Relaxed structures from a DFT study of the As vacancy at the Ga core of the Frank partial of vacancy type in GaAs (F-43m)

They can include metastable forms and reference structures, such as a clean host or a free molecule. Learned potentials proposed many of the starting structures, and made any amorphous part.

The defect in the dipole's cell (As307Ga308, charge +2, net moment 0.4 μB), relaxed in r2SCAN:
615
Lattice="21.3215 -21.2769 -1.8854 20.0624 21.2769 1.9412 0 0 16.0337" pbc="T T T"
Ga 26.286 -11.034 0.034
As 26.291 -8.571 0.043
Ga 28.531 -7.594 0.02
As 33.076 -7.459 0.034
Ga 7.871 -6.647 0.041
As 28.512 -5.178 0.048
Ga 24.014 -4.547 0.046
As 7.921 -4.178 0.031
Ga 30.564 -3.863 0.032
Ga 10.284 -3.625 -0.031
Ga 3.358 -2.961 0.028
As 24.103 -2.111 0.048
Ga 26.372 -1.265 0.013
As 3.498 -0.476 0.04
As 37.705 -0.359 0.049
As 19.107 -18.347 0.088
Ga 21.495 -17.583 0.092
As 21.583 -15.119 0.073
Ga 23.94 -14.338 0.062
Ga 16.944 -14.109 0.078
As 23.97 -11.872 0.054
As 17 -11.645 0.071
Ga 19.347 -10.954 0.067
Ga 12.433 -10.417 0.077
As 19.382 -8.504 0.067
As 12.451 -7.961 0.09
Ga 21.703 -7.757 0.056
Ga 14.821 -7.4 0.062
Ga 35.279 -6.262 0.052
As 21.714 -5.311 0.061
As 14.856 -4.966 0.066
Ga 17.203 -4.334 0.075
As 35.285 -3.737 0.051
Ga 37.644 -2.854 0.055
As 17.265 -1.913 0.101
Ga 29.52 -1.696 0.139
Ga 19.585 -1.181 0.084
Ga 12.707 -0.602 0.098
Ga 14.955 2.116 0.223
As 12.603 1.731 0.873
Ga 25.109 2.056 1.723
Ga 9.467 7.568 1.79
As 7.358 6.183 1.94
As 14.091 7.656 1.924
As 9.531 10.028 1.88
As 16.308 11.027 1.949
Ga 11.684 11.326 1.913
Ga 27.457 -14.29 2.036
As 27.473 -11.785 2.044
Ga 29.683 -10.621 2.018
As 29.757 -8.155 2.037
Ga 31.894 -6.797 2.041
Ga 27.409 -4.324 2.048
As 31.896 -4.281 2.038
As 4.51 -3.841 2.03
Ga 6.899 -3.173 2.033
Ga 34.061 -2.94 2.05
As 7.176 -0.658 2.022
As 34.05 -0.313 2.043
Ga 4.814 0.313 2.02
Ga 31.852 0.985 2.026
As 4.969 2.815 2.01
As 32.15 3.458 2.014
Ga 7.374 3.604 2.019
Ga 34.539 4.022 2.022
As 25.311 4.391 2.03
As 18.527 4.524 2.044
Ga 27.674 4.917 2.005
Ga 20.803 5.319 2.012
As 34.646 6.505 2.009
As 27.725 7.346 1.995
As 20.84 7.75 1.989
Ga 30.106 7.846 2.003
Ga 23.155 8.481 1.994
Ga 16.334 8.587 1.962
As 30.126 10.304 1.997
As 23.19 10.92 1.98
Ga 25.532 11.599 1.982
Ga 18.613 11.869 1.962
As 25.568 14.045 1.974
As 18.64 14.322 1.954
Ga 20.981 15.102 1.964
As 21.049 17.561 1.957
As 22.681 -18.411 2.101
Ga 17.942 -17.495 2.09
As 25.118 -15.149 2.068
As 18.064 -15.015 2.079
Ga 20.426 -14.278 2.078
As 20.484 -11.812 2.07
As 13.53 -11.377 2.069
Ga 22.819 -11.039 2.06
Ga 15.888 -10.74 2.074
As 22.85 -8.575 2.059
As 15.923 -8.284 2.077
Ga 25.154 -7.746 2.05
As 8.964 -7.577 2.052
Ga 18.273 -7.631 2.072
Ga 11.315 -6.972 2.063
As 25.166 -5.283 2.053
As 18.308 -5.191 2.079
As 11.331 -4.488 2.07
Ga 20.625 -4.456 2.074
Ga 13.74 -4.122 2.069
As 20.731 -2.018 2.08
As 27.746 -1.865 2.052
As 13.716 -1.726 2.078
Ga 23.059 -1.286 2.105
Ga 16.092 -1.08 2.087
Ga 38.95 0.45 2.05
As 22.937 1.15 2.059
As 16.259 1.314 2.099
Ga 18.521 2.096 2.071
Ga 13.987 5.261 2.128
As 11.565 4.744 2.537
As 12.746 1.494 3.389
As 10.848 6.881 3.664
Ga 12.895 8.277 3.906
As 12.893 10.712 3.925
As 15.151 14.249 3.944
As 17.507 17.596 3.948
As 19.969 20.873 3.947
Ga 26.274 -11.037 4.047
As 12.452 -7.951 4.043
Ga 28.508 -7.572 4.03
As 33.079 -7.469 4.046
As 28.491 -5.168 4.047
Ga 3.359 -2.964 4.026
Ga 29.599 -1.73 4.014
As 3.504 -0.48 3.999
Ga 1.164 0.393 3.995
As 30.458 0.513 4.028
Ga 35.353 0.508 4.033
Ga 15.039 2.112 4.032
As 8.554 2.608 4.046
As 35.62 3.039 4.025
Ga 3.75 3.649 3.996
As 28.631 3.902 3.999
Ga 31.044 4.374 4.025
As 21.883 4.473 4.035
Ga 24.176 5.194 4.037
Ga 17.423 5.352 4.047
As 31.16 6.855 4.011
Ga 33.539 7.429 4.015
As 24.275 7.617 3.998
As 17.434 7.782 3.987
Ga 26.617 8.269 3.976
Ga 19.728 8.592 3.996
As 26.645 10.7 3.98
As 19.749 11.036 3.974
Ga 29.021 11.24 3.995
Ga 15.133 11.773 3.952
Ga 22.076 11.796 3.981
As 22.124 14.25 3.97
Ga 24.479 14.963 3.98
Ga 17.47 15.129 3.955
Ga 19.876 18.396 3.956
As 19.108 -18.348 4.098
Ga 21.496 -17.586 4.105
As 21.582 -15.122 4.084
Ga 23.937 -14.343 4.075
Ga 16.947 -14.106 4.078
As 23.963 -11.876 4.065
As 17.011 -11.638 4.074
Ga 19.361 -10.936 4.073
Ga 12.438 -10.407 4.056
As 26.282 -8.574 4.052
As 19.409 -8.477 4.072
Ga 21.738 -7.71 4.063
Ga 14.818 -7.38 4.084
Ga 7.864 -6.644 4.056
Ga 35.28 -6.265 4.058
As 21.788 -5.244 4.067
As 14.846 -4.942 4.095
Ga 24.103 -4.408 4.057
Ga 17.197 -4.33 4.08
As 7.906 -4.171 4.062
Ga 30.576 -3.925 4.052
As 35.286 -3.739 4.05
Ga 37.644 -2.853 4.062
As 17.26 -1.909 4.071
As 24.377 -1.919 4.066
Ga 19.577 -1.177 4.062
Ga 12.713 -0.793 4.136
Ga 26.647 -0.553 4.107
As 37.704 -0.358 4.052
Ga 8.249 0.105 4.147
As 19.565 1.258 4.099
Ga 21.844 2.057 4.059
As 15.165 4.507 4.089
Ga 10.274 -3.65 4.176
Ga 11.024 3.087 4.251
As 10.357 -1.231 4.815
Ga 28.297 1.556 4.774
Ga 9.553 7.324 5.787
As 9.597 9.876 5.835
As 7.346 6.145 5.902
As 13.992 7.527 5.941
Ga 11.683 11.306 5.926
Ga 27.491 -14.312 6.048
As 27.487 -11.802 6.038
Ga 29.712 -10.665 5.958
As 29.769 -8.184 6.006
Ga 31.892 -6.799 6.045
As 4.474 -3.856 6.039
Ga 23.035 -1.294 6.015
As 34.098 -0.339 6.036
Ga 4.668 0.333 6.029
Ga 31.901 0.878 6.017
As 22.942 1.144 6.033
As 4.953 2.817 5.999
As 32.154 3.398 6.013
Ga 7.374 3.596 6.018
Ga 34.531 4.016 6.021
As 25.359 4.359 6.004
Ga 27.71 5.021 5.965
As 34.648 6.501 6.021
As 27.715 7.42 5.986
As 20.852 7.742 5.998
Ga 30.109 7.864 6.005
Ga 16.246 8.52 5.982
Ga 23.165 8.48 5.999
As 30.133 10.318 6
As 23.192 10.918 5.986
As 16.283 10.98 5.963
Ga 25.537 11.578 5.99
Ga 18.591 11.846 5.974
As 25.567 14.03 5.986
As 18.63 14.306 5.963
Ga 20.973 15.094 5.97
As 21.047 17.555 5.961
As 22.693 -18.41 6.113
Ga 17.935 -17.494 6.096
As 25.136 -15.15 6.075
As 18.059 -15.013 6.085
Ga 20.42 -14.278 6.083
As 20.48 -11.812 6.077
As 13.54 -11.326 6.074
Ga 22.814 -11.038 6.067
Ga 15.903 -10.736 6.078
As 22.846 -8.575 6.067
As 15.933 -8.29 6.076
Ga 25.15 -7.747 6.051
As 8.978 -7.585 6.057
Ga 18.278 -7.628 6.075
Ga 11.364 -7.102 6.074
As 25.161 -5.286 6.062
As 18.308 -5.192 6.077
As 11.417 -4.674 6.083
Ga 20.624 -4.458 6.062
Ga 27.41 -4.348 6.054
As 31.898 -4.28 6.064
Ga 13.752 -4.019 6.101
Ga 6.841 -3.174 6.063
Ga 34.074 -2.953 6.052
As 20.704 -2.023 6.062
As 27.769 -1.904 6.068
As 13.864 -1.574 6.143
Ga 16.213 -1.038 6.09
As 6.927 -0.644 6.083
Ga 38.958 0.448 6.056
As 16.058 1.366 6.137
Ga 18.385 2.111 6.083
As 18.498 4.536 6.073
Ga 13.891 5.076 6.076
Ga 20.788 5.307 6.052
Ga 25.109 2.021 6.379
As 12.101 3.438 6.386
As 10.388 -1.195 7.342
Ga 28.569 1.786 7.26
As 10.701 6.862 7.845
Ga 12.824 8.199 7.938
As 12.875 10.664 7.937
Ga 26.286 -11.036 8.044
As 26.29 -8.574 8.05
Ga 28.534 -7.604 8.024
As 28.518 -5.191 8.044
As 7.921 -4.179 8.046
Ga 10.285 -3.626 7.984
Ga 3.359 -2.962 8.045
Ga 29.535 -1.708 7.951
Ga 8.337 0.199 7.964
Ga 1.162 0.394 8.033
As 30.516 0.489 8.017
Ga 35.349 0.509 8.049
As 8.584 2.818 8.046
As 35.613 3.038 8.029
Ga 3.77 3.649 8.004
As 28.736 4.091 7.966
As 21.916 4.451 8.038
Ga 31.131 4.462 8.001
Ga 24.215 5.189 8.033
As 31.209 6.921 8.01
Ga 33.572 7.484 8.02
As 24.275 7.614 8.004
As 17.444 7.78 7.983
Ga 26.622 8.249 8.014
Ga 19.735 8.59 7.993
As 26.645 10.684 7.999
As 19.749 11.033 7.98
Ga 29.016 11.235 8.004
Ga 15.111 11.758 7.958
Ga 22.075 11.79 7.986
As 15.145 14.242 7.952
As 22.115 14.242 7.977
Ga 24.466 14.952 7.983
Ga 17.467 15.127 7.963
As 17.508 17.597 7.955
Ga 19.883 18.399 7.963
As 19.993 20.876 7.954
As 19.105 -18.346 8.102
Ga 21.493 -17.583 8.107
As 21.582 -15.119 8.087
Ga 23.939 -14.339 8.075
Ga 16.949 -14.107 8.091
As 23.969 -11.873 8.067
As 17.004 -11.642 8.086
Ga 19.35 -10.954 8.082
Ga 12.437 -10.411 8.091
As 19.382 -8.503 8.081
As 12.453 -7.956 8.104
Ga 21.704 -7.759 8.074
As 33.075 -7.46 8.055
Ga 14.823 -7.396 8.075
Ga 7.872 -6.648 8.056
Ga 35.278 -6.261 8.068
As 21.711 -5.313 8.074
As 14.857 -4.963 8.077
Ga 24.01 -4.551 8.07
Ga 17.205 -4.332 8.083
Ga 30.571 -3.876 8.074
As 35.284 -3.736 8.065
Ga 37.643 -2.853 8.07
As 24.095 -2.117 8.067
As 17.265 -1.912 8.104
Ga 26.367 -1.283 8.073
Ga 19.585 -1.181 8.08
Ga 12.708 -0.602 8.112
As 3.499 -0.476 8.057
As 37.702 -0.358 8.059
As 19.572 1.252 8.05
Ga 21.862 2.023 8.072
As 15.107 4.521 8.12
Ga 17.379 5.352 8.083
As 26.409 1.106 8.152
Ga 14.957 2.116 8.236
Ga 10.718 4.353 8.162
As 12.604 1.731 8.887
Ga 9.467 7.568 9.805
As 14.091 7.656 9.941
As 9.53 10.029 9.893
Ga 11.684 11.325 9.932
Ga 29.682 -10.622 10.031
As 29.756 -8.157 10.049
As 4.511 -3.843 10.046
Ga 6.901 -3.174 10.049
As 7.176 -0.659 10.04
As 34.061 -0.311 10.048
Ga 4.814 0.313 10.037
Ga 31.873 0.989 10.027
As 4.969 2.815 10.027
As 32.156 3.468 10.026
Ga 7.374 3.604 10.035
Ga 34.544 4.025 10.032
As 25.304 4.354 10.045
Ga 27.655 4.908 10.005
Ga 20.818 5.308 10.047
As 7.357 6.183 9.956
As 34.653 6.511 10.025
As 27.732 7.341 10.005
As 20.845 7.743 10.007
Ga 30.112 7.855 10.017
Ga 23.159 8.476 10.009
Ga 16.335 8.586 9.98
As 30.129 10.312 10.01
As 23.193 10.917 9.992
As 16.308 11.026 9.967
Ga 25.535 11.594 9.993
Ga 18.613 11.868 9.98
As 25.569 14.041 9.988
As 18.64 14.322 9.971
Ga 20.981 15.101 9.98
As 21.05 17.56 9.973
As 22.679 -18.41 10.117
Ga 17.939 -17.496 10.106
As 25.116 -15.149 10.083
As 18.063 -15.017 10.095
Ga 20.425 -14.283 10.094
Ga 27.455 -14.29 10.051
As 20.48 -11.819 10.086
As 27.471 -11.785 10.057
As 13.551 -11.343 10.085
Ga 22.815 -11.051 10.075
Ga 15.904 -10.724 10.089
As 22.842 -8.593 10.075
As 15.926 -8.273 10.092
Ga 25.15 -7.774 10.062
As 8.966 -7.573 10.068
Ga 18.273 -7.631 10.087
Ga 11.317 -6.969 10.079
Ga 31.892 -6.798 10.062
As 25.152 -5.323 10.069
As 18.297 -5.192 10.092
As 11.333 -4.485 10.086
Ga 20.611 -4.465 10.082
Ga 27.411 -4.4 10.055
As 31.899 -4.28 10.068
Ga 13.743 -4.121 10.084
Ga 34.064 -2.938 10.065
As 20.688 -2.026 10.086
As 27.737 -1.973 10.067
As 13.718 -1.725 10.092
Ga 22.991 -1.262 10.077
Ga 16.096 -1.08 10.097
Ga 38.949 0.451 10.062
As 22.968 1.168 10.078
As 16.263 1.314 10.11
Ga 25.257 1.954 10.134
Ga 18.528 2.094 10.082
As 18.535 4.522 10.06
Ga 13.987 5.261 10.146
As 11.565 4.745 10.556
As 12.749 1.494 11.404
As 10.846 6.883 11.681
Ga 12.894 8.276 11.924
As 12.892 10.711 11.944
Ga 3.359 -2.965 12.042
Ga 29.555 -1.705 12.036
As 3.503 -0.481 12.016
Ga 1.162 0.393 12.01
As 30.545 0.489 12.045
Ga 35.361 0.512 12.045
Ga 15.044 2.11 12.046
As 35.617 3.042 12.042
Ga 3.748 3.649 12.011
As 28.74 4.106 12.036
Ga 31.131 4.473 12.043
As 31.215 6.93 12.027
Ga 33.581 7.474 12.032
As 24.275 7.624 12.014
As 17.437 7.779 12.003
Ga 26.618 8.27 11.987
Ga 19.732 8.59 12.011
As 26.649 10.702 11.992
As 19.75 11.035 11.989
Ga 29.024 11.245 12.011
Ga 15.132 11.773 11.969
Ga 22.078 11.793 11.995
As 15.151 14.249 11.961
As 22.126 14.248 11.986
Ga 24.481 14.961 11.995
Ga 17.47 15.13 11.972
As 17.507 17.597 11.963
Ga 19.876 18.396 11.972
As 19.968 20.873 11.962
As 19.105 -18.348 12.116
Ga 21.494 -17.588 12.122
As 21.58 -15.124 12.102
Ga 23.935 -14.346 12.092
Ga 16.948 -14.114 12.097
As 23.96 -11.881 12.083
As 17.003 -11.648 12.091
Ga 19.349 -10.958 12.091
Ga 26.273 -11.043 12.065
Ga 12.444 -10.398 12.074
As 26.282 -8.583 12.069
As 19.381 -8.507 12.09
As 12.454 -7.943 12.061
Ga 21.704 -7.765 12.081
Ga 28.514 -7.589 12.05
As 33.077 -7.47 12.065
Ga 14.82 -7.378 12.102
Ga 7.866 -6.643 12.074
Ga 35.279 -6.265 12.075
As 21.712 -5.319 12.084
As 28.501 -5.191 12.066
As 14.843 -4.94 12.113
Ga 24.011 -4.556 12.073
Ga 17.194 -4.332 12.098
As 7.908 -4.17 12.079
Ga 30.562 -3.897 12.067
As 35.288 -3.739 12.066
Ga 37.645 -2.853 12.078
As 24.101 -2.121 12.08
As 17.249 -1.912 12.089
Ga 26.373 -1.268 12.072
Ga 19.56 -1.172 12.08
As 37.709 -0.357 12.065
As 26.407 1.119 12.093
As 19.555 1.259 12.117
Ga 21.845 2.023 12.079
As 8.554 2.609 12.063
As 15.168 4.505 12.105
As 21.912 4.453 12.054
Ga 24.214 5.2 12.058
Ga 17.427 5.348 12.063
Ga 10.277 -3.649 12.194
Ga 12.719 -0.794 12.154
Ga 8.251 0.105 12.164
Ga 11.026 3.086 12.267
As 10.361 -1.23 12.832
Ga 28.628 1.821 12.801
Ga 9.551 7.328 13.805
As 7.343 6.147 13.919
As 9.592 9.881 13.854
Ga 11.681 11.306 13.944
Ga 29.71 -10.662 13.982
As 29.767 -8.18 14.035
Ga 4.667 0.334 14.046
Ga 31.95 0.861 14.046
As 4.952 2.818 14.016
As 32.156 3.403 14.036
Ga 7.373 3.598 14.034
Ga 34.53 4.015 14.045
As 25.348 4.342 14.039
Ga 27.679 5.064 14.014
As 34.652 6.503 14.039
As 13.993 7.525 13.957
As 27.716 7.457 14.013
As 20.855 7.738 14.013
Ga 30.116 7.88 14.024
Ga 16.248 8.518 13.997
Ga 23.165 8.484 14.013
As 30.138 10.331 14.019
As 23.193 10.921 14.003
As 16.284 10.98 13.978
Ga 25.54 11.578 14.005
Ga 18.592 11.846 13.989
As 25.569 14.03 14.003
As 18.63 14.306 13.979
Ga 20.974 15.093 13.986
As 21.047 17.555 13.977
As 22.692 -18.41 14.13
Ga 17.934 -17.496 14.117
As 25.135 -15.15 14.094
As 18.057 -15.017 14.107
Ga 20.419 -14.283 14.104
Ga 27.49 -14.311 14.068
As 20.476 -11.819 14.097
As 27.486 -11.801 14.059
As 13.54 -11.323 14.093
Ga 22.811 -11.048 14.087
Ga 15.902 -10.737 14.096
As 22.84 -8.59 14.086
As 15.928 -8.292 14.095
Ga 25.146 -7.768 14.074
As 8.979 -7.583 14.077
Ga 18.272 -7.635 14.095
Ga 11.365 -7.101 14.094
Ga 31.889 -6.79 14.061
As 25.152 -5.317 14.078
As 18.294 -5.199 14.099
As 11.418 -4.673 14.102
Ga 20.608 -4.469 14.089
Ga 27.409 -4.388 14.074
As 31.895 -4.269 14.07
Ga 13.754 -4.019 14.122
As 4.474 -3.856 14.056
Ga 6.842 -3.174 14.08
Ga 34.08 -2.955 14.07
As 20.664 -2.033 14.091
As 27.757 -1.964 14.064
Ga 22.972 -1.268 14.078
Ga 16.215 -1.039 14.115
As 6.928 -0.643 14.1
As 34.134 -0.344 14.06
Ga 38.957 0.449 14.074
As 22.946 1.162 14.073
Ga 25.218 1.92 14.054
Ga 18.38 2.11 14.1
As 18.503 4.535 14.088
Ga 13.892 5.074 14.091
Ga 20.798 5.301 14.052
As 13.865 -1.574 14.164
As 16.054 1.365 14.157
As 12.102 3.437 14.403
Ga 28.665 1.844 15.272
As 10.388 -1.195 15.36
As 10.7 6.864 15.861
Ga 8.336 0.2 15.98
As 30.545 0.482 16.041
As 26.451 1.122 16.035
Ga 21.841 2.029 16.049
Ga 3.769 3.649 16.022
As 28.742 4.134 16.004
Ga 31.138 4.475 16.025
Ga 24.211 5.205 16.004
As 31.216 6.932 16.028
Ga 33.577 7.489 16.036
As 24.272 7.628 16.027
As 17.445 7.781 15.998
Ga 12.824 8.198 15.954
Ga 26.617 8.265 16.036
Ga 19.735 8.591 16.004
As 12.875 10.662 15.952
As 26.644 10.697 16.023
As 19.749 11.034 15.995
Ga 29.018 11.238 16.024
Ga 15.112 11.758 15.973
Ga 22.075 11.792 16.004
As 15.145 14.242 15.969
As 22.116 14.243 15.995
Ga 24.466 14.953 16
Ga 17.467 15.127 15.979
As 17.508 17.598 15.972
Ga 19.883 18.399 15.98
As 19.992 20.876 15.972
Ga 1.161 0.394 16.05
Ga 35.354 0.508 16.08
As 19.559 1.252 16.078
As 8.583 2.819 16.063
As 35.612 3.037 16.053
As 15.107 4.521 16.136
As 21.914 4.457 16.054
Ga 17.378 5.353 16.095
Ga 10.718 4.355 16.177
